First-principles data

When Al2AsGa3P4 (space group Imm2) is calculated with TASK, the hole conductivity effective mass (directional harmonic mean) is 0.314 m_0. When BaCuScSe3 (space group P21/m) is calculated with r²SCAN, the hole conductivity effective mass (directional harmonic mean) is 0.733 m_0. We ran PBEsol on MgSe4Te2Zn5 (space group P3m1) and found that its hole conductivity effective mass (directional harmonic mean) is 0.255 m_0, its Voigt–Reuss–Hill shear modulus is 22.29 GPa, its Young's modulus E in the Hill approximation is 58.94 GPa, its elastic stiffness constant C11 is 88.24 GPa and its elastic stiffness constant C12 is 41.70 GPa. We ran MVS on As2Ba2CuLi (space group P-6m2) and found that its hole conductivity effective mass (directional harmonic mean) is 0.233 m_0. When BaH6Mg2 (space group P4/mmm) is calculated with vdW-DF-C09 (remark: doubtful), the hole conductivity effective mass (directional harmonic mean) is 0.587 m_0. We ran HSE06 on Pb5Se4Te (space group R-3m) (remark: doubtful) and found that its hole conductivity effective mass (directional harmonic mean) is 0.133 m_0. When I6Li2Ti (space group R-3) is calculated with rVV10, the hole conductivity effective mass (directional harmonic mean) is 0.474 m_0, the Voigt–Reuss–Hill shear modulus is 10.06 GPa, the Young's modulus E in the Hill approximation is 25.52 GPa, the elastic stiffness constant C11 is 37.93 GPa and the elastic stiffness constant C12 is 12.98 GPa. When Al2Na2SSe3 (space group C2) is calculated with r²SCAN (remark: doubtful), the hole conductivity effective mass (directional harmonic mean) is 1.541 m_0. We ran WC on Li3AgIn2Cl6 (space group C2) and found that its hole conductivity effective mass (directional harmonic mean) is 1.122 m_0. We ran r²SCAN on BaCd2O5Sr2 (space group C2/m) (remark: doubtful) and found that its hole conductivity effective mass (directional harmonic mean) is 1.574 m_0. When Ag2Al2S3Te (space group C2) is calculated with HSE06 (remark: doubtful), the hole conductivity effective mass (directional harmonic mean) is 1.200 m_0. We ran optPBE-vdW on H4La4S2SeTe (space group C2/m) and found that its hole conductivity effective mass (directional harmonic mean) is 0.808 m_0 and its ΔE_mix vs. P-3m1 La2STeH2 and P-3m1 La2SSeH2 is 10.37 meV atom⁻¹. When Zr2Ir2BiSb (space group P-4m2) is calculated with optB88-vdW, the hole conductivity effective mass (directional harmonic mean) is 0.245 m_0. When CdPb3STe3 (space group Amm2) is calculated with r²SCAN, the hole conductivity effective mass (directional harmonic mean) is 0.203 m_0. We ran LDA on In2MgS2SeTe (space group P1) and found that its hole conductivity effective mass (directional harmonic mean) is 0.331 m_0. We ran rVV10 on Al2GaInSSeTe2 (space group Cm) and found that its hole conductivity effective mass (directional harmonic mean) is 0.307 m_0, its Voigt–Reuss–Hill shear modulus is 12.89 GPa, its Young's modulus E in the Hill approximation is 33.21 GPa, its highest phonon frequency at q = 0 for the cell used in the calculation is 352.2 1/cm, its ΔE_mix vs. Cm In3GaTe2SeS and Cm Al3GaTe2SeS is -8.178 meV atom⁻¹ and its Poisson's ratio (Hill) is 0.288.